At the r2SCAN level, amorphous Ca70La30 (remark: a learned potential made the glass; some cells are partly ordered) shows a resistivity ρ at 300 K (Kubo-Greenwood) of 166 micro-ohm cm. At the r²SCAN+rVV10 level, a-Ge₄₈S₁₅Te₃₇ (remark: a learned potential made the glass) shows a site-averaged Ge Born charge of 2.31 e, a site-averaged S Born charge of -2.51 e and a site-averaged Te Born charge of -1.98 e. At the r²SCAN+rVV10 level, amorphous Si51Al27Ca22 oxide (remark: a learned potential made the glass) shows a high-frequency dielectric constant ε_∞ of 2.53 and a static relative permittivity of 6.90. According to r²SCAN+rVV10, a-Si₀.₆₉Mg₀.₂₃B₀.₀₈OxNy (N/(N+O) = 0.05) (remark: a learned potential made the glass) has a harmonic phonon specific heat at 500 K of 1.01 J/g·K and a harmonic phonon specific heat at 600 K of 1.07 J/g·K. According to r²SCAN+rVV10, a-Ge₀.₃Te₀.₄Se₀.₃ (remark: a learned potential made the glass; its conductivities tend to be high) has a Cahill-Pohl lower limit to the thermal conductivity at 300 K of 0.24 W/m-K, a high-temperature limit of the Cahill-Pohl minimum thermal conductivity of 0.25 W/m-K, a longitudinal sound velocity of 2.19 km/s and a shear wave velocity of 1.17 km/s. At the r²SCAN with HSE06's shift level, a-B₂O₃-CaO (47.1 mol% B₂O₃, balance CaO) (remark: a learned potential made the glass) shows a calculated Tauc gap energy E_T of 6.864 eV and a n at 633 nm of 1.623. At the r²SCAN+rVV10 level, a-As₂₂Se₆₂Si₁₆ (remark: a learned potential made the glass; this method failed its lab check; its conductivities tend to be low) shows a κ_AF(300 K) of 0.140 W/m-K and a thermal diffusivity α at 300 K of 0.112 mm²/s. At the r²SCAN+rVV10 level, amorphous Lu₂O₃-doped HfO₂ (15.6 mol% Lu₂O₃) (remark: a learned potential made the glass) shows a high-frequency dielectric constant ε_∞ of 4.19 and a static relative permittivity of 18.1.